When Ga2TeS2 [I41md, tetragonal] is calculated with HSEsol, the total magnetic moment per atom is 0.0 μB per atom.